Computed values

- Pd₃NiSn₆ in P2₁/c, neutral Sn interstitial (Snᵢ), 40-atom host supercell: optB88-vdW DOS within ~0.4 eV of E_F 0.405 states/eV per atom
- La₃Ag₄Sn₂Ge₂ (110) in C2/m, 19.4 Å thick: r2SCAN+SOC DOS within ~0.2 eV of E_F 0.419 states/eV per atom
- MnRuNiGa in F-43m: SevenNet-0 (machine-learned potential) volume per atom 13 A^3/atom
- TaNb₄Se₂S₂ in C2/m, neutral Se vacancy (VSe), 27-atom host supercell: GFN1-xTB (tight binding) DOS within ~0.4 eV of E_F 1.463 states/eV per atom
- Ti₃InN₂ in P6₃/mmc, neutral Ti-on-In antisite (TiIn), 48-atom host supercell: r2SCAN+SOC DOS within ~0.4 eV of E_F 0.528 states/eV per atom
- orthorhombic W₂C, P dopant on a C site (PC), 25% P doping: r2SCAN-L DOS within ~0.4 eV of E_F 0.509 states/eV per atom
- purple plague (AuAl₂) in Fm3̄m, Hf dopant on an Au site (HfAu), 25% Hf doping: AM05 (remark: doubtful: the k-mesh, or the interpolation on it, may be too coarse) DOS within ~0.4 eV of E_F 0.400 states/eV per atom
- V₅B₂C in I4/mcm, neutral B interstitial (Bᵢ), 32-atom host supercell: PBEsol DOS within ~0.4 eV of E_F 0.415 states/eV per atom